formula & space group & system & functional & remark & result \\
\hline
tetragonal Al5MoNbTi & P4/mmm & - & SOGGA & - & D(E) averaged from about 0.2 eV below to about 0.2 eV above E_F 0.636 states/eV per atom \\
monoclinic Y2Si2S7 & C2/m & - & SevenNet-l3i5 (machine-learned potential) & - & incompressibility 53 GPa \\
tetragonal Si5C3Ge2 & I-4m2 & (001) plane strained biaxially by +1.6%, remaining dimensions unchanged & AM05 & - & D(E) averaged from about 0.2 eV below to about 0.2 eV above E_F 0.150 states/eV per atom \\
trigonal Ga2Ca2Se5 & P-3m1 & keeping the Ca2Al2Se5 lattice & M06-SX & - & theoretical energy band gap 1.21 eV \\
tetragonal ordered Rb0.5K0.5MgAs & P4mm & - & PBEsol & doubtful & ε(0) 12.0 \\
orthorhombic MgS & Pmmn & keeping the MgSe lattice & LDA & - & theoretical energy band gap 2.71 eV \\
trigonal AlB2N3 & P3m1 & +0.5% uniaxial strain parallel to [11-20] & r2SCAN & doubtful: a label or description may not fit the structure that was computed & longest N–neighbour distance in the first coordination sphere 1.683 Å \\
Cu2ZrSeS2 & Cm & - & SG4 & - & cell volume per atom 18.8 A^3/atom \\
orthorhombic ordered AlAs0.75Sb0.25 & Pmm2 & - & MS1 & - & cell volume per atom 24.8 A^3/atom \\
monoclinic Ga3AlN3As & Cm & keeping the AlGa3N3P lattice & SevenNet-0 (machine-learned potential) & - & lowest zone-center optical phonon frequency (negative if imaginary) 66.14 cm^-1 \\
L12 Ir3Ti & - & - & PBEsol & - & intrinsic resistivity at 300 K 11.5 μΩ cm \\
wurtzite-stannite CdCu2SiSe4 & - & +4.5% shear, axes [100] and [001] & PET-OMat-S (machine-learned potential) & without LO-TO splitting & highest Γ-point phonon frequency 393 cm^-1 \\